crystal & space group & method & NN Ag–In separation [Å] & nearest-neighbour Ag–Ag distance [Å] & NN Sr–Ag separation [Å] \\
\hline
rhombohedral InAg16Sr2 & R3m, No. 160 & r2SCAN & 2.78 & 2.79 & 3.40 \\